Simulation summary

Compound  Space group  System  Method  Remark  Maximum zone-center phonon frequency (no LO-TO splitting) [1/cm]
Zr3As2O3  Cmcm  -  SevenNet-l3i5 (machine-learned potential)  without LO-TO splitting  671
MgAu2Al  P4/mmm  -  PET-OMat-S (machine-learned potential)  without LO-TO splitting  258
LaNi2As2  I4/mmm  biaxially strained by -1.5% in the (001) plane  GGA-PBEsol  without LO-TO splitting  254
MoIrGeSi  P4mm  -  HSE  without LO-TO splitting  339
CdY2SiO6  R-3  -  HSE  without LO-TO splitting  743
ZnPd2Cu  Fm-3m  -  HSE  without LO-TO splitting  205
Mg4CuGa  I422  -  HSE  without LO-TO splitting  266
PtAu3  P4/mmm  -  HSE  without LO-TO splitting  160
LaZr3N4  Cmmm  -  MACE-MPA-0 (machine-learned potential)  without LO-TO splitting  563
SrGa2Bi  P4/mmm  -  HSE  without LO-TO splitting  147
YAl2  P6/mmm  -  MACE-MPA-0 (machine-learned potential)  without LO-TO splitting  342
Sr2PtO4  Imma  -  PET-MAD-S 1.6 (machine-learned potential)  without LO-TO splitting  615